compound & space group & case & functional & result & experiment \\
\hline
BiGeRuO7 & P1 & - & r2SCAN+rVV10 & E$_{form}$ -1.30 eV/atom & - \\
MgW$_{9}$O$_{24}$ & R3 & - & r2SCAN+U & V/N 18.8 A^3/atom & - \\
TiGeSi & Cmcm & - & r²SCAN & density 5.40 g/cm3; signed distance to the hull of all other phases (positive above) 57 meV atom⁻¹; density of states at the Fermi level 0.23 per eV per atom & - \\
TlAuHfO$_{5}$ & P42$_{1}$2 & - & r²SCAN & calculated energy gap 0.68 eV & - \\
boric oxide & Fdd2 & - & r2SCAN+rVV10 & shear modulus μ 13 GPa; Young modulus 32 GPa & B2O3 (amorphous): shear modulus 7 GPa, Young's modulus 17 GPa \\
strontium diiodide & Pbca & (211)-oriented surface & r²SCAN & surface energy per unit area 0.17 J/m^2 & - \\
Rb$_{4}$SiCl$_{3}$ & I$\bar{4}$3m & - & r²SCAN & shear modulus μ 7 GPa; Young modulus 17 GPa & - \\
Sc$_{2}$TiO$_{5}$ & Cmcm & - & r2SCAN+U & calculated direct gap E$_{g}$^dir 3.83 eV & - \\
Cu$_{2}$Ga$_{2}$O$_{5}$ & Cmc2$_{1}$ & - & r²SCAN & maximum local magnetic moment 0.67 μ_B; saturation magnetisation μ_0M_s 0.00 T; lowest energy among non-FM spin configurations, referenced to FM -4 meV per magnetic atom & - \\
NaCa$_{6}$Ni$_{3}$O$_{12}$ & C2 & - & r2SCAN+U & incompressibility 129 GPa & - \\
Cu$_{3}$MoO$_{3}$ & C2/m & NSP calculation & r²SCAN & calculated energy gap 0.00 eV & - \\
Ru$_{2}$IrO$_{6}$ & P2$_{1}$/c & - & r²SCAN & total magnetic moment per atom 0.00 μB per atom & - \\